{"compound": "gaseous SiF3(dmp)", "system": "name: (3-dimethylaminopropyl)trifluorosilane", "method": "PBE0-D3(BJ)//ωB97X-D3(BJ)", "remark": "not checked against measurements", "IE_v [eV]": 9.64, "adiabatic IP (cation undergoes rearrangement) [eV]": 7.71}